Computed values

Within PET-OMat-S (machine-learned potential), the Y-Rh-Pd compound Y5RhPd4 (P4/mmm) is found to have a lowest optical phonon at the zone centre (negative if imaginary) of 36.47 cm⁻¹.
Within PET-OMat-S (machine-learned potential), YZrP2 (R-3m) is found to have a lowest optical phonon at the zone centre (negative if imaginary) of 136.5 cm⁻¹.
GaBP2 (P3m1) was studied in DFT (PBEsol), where its lowest optical phonon at the zone centre (negative if imaginary) equals 66.95 cm⁻¹.
YCuSi3 (yttrium copper silicide) (P2/m) was studied in PET-MAD-S 1.6 (machine-learned potential), where its lowest optical phonon at the zone centre (negative if imaginary) equals 93.96 cm⁻¹.
BaYCo4P4 (barium yttrium cobalt phosphide) (P4/mmm) was studied in PET-OMat-S (machine-learned potential), where its lowest optical phonon at the zone centre (negative if imaginary) equals 82.81 cm⁻¹.
Ca3Sn (P63/mmc) was studied in PET-MAD-S 1.6 (machine-learned potential), where its lowest optical phonon at the zone centre (negative if imaginary) equals -36.10 cm⁻¹.
the Pt-Au-Ag compound PtAuAg2 (Pmm2) was studied in DFT (PBEsol), where its lowest optical phonon at the zone centre (negative if imaginary) equals 74.48 cm⁻¹.
MgLaPdSi2 (magnesium lanthanum palladium silicide) (I-4m2) was studied in DFT (PBEsol), where its lowest optical phonon at the zone centre (negative if imaginary) equals 116.2 cm⁻¹.